- FrK<sub>4</sub>Cl<sub>5</sub> [Immm, orthorhombic]: r2SCAN+rVV10 energy separation ΔE to the next valence band 0.19 eV